DFT results

Q: What does WC give for Ni<sub>3</sub>W [Pm-3m]?
A: The total magnetic moment per atom is 0.40 μB per atom.

Task: estimate the HSE06 hybrid DFT result for a (11-20)-oriented RuCo<sub>2</sub>Ni surface [R3m] (3.8 Å thick layer) (remark: doubtful: the run may have ended in a false, metastable or unconverged electronic or spin state).
Answer: total magnetic moment per atom 1.67 μB per atom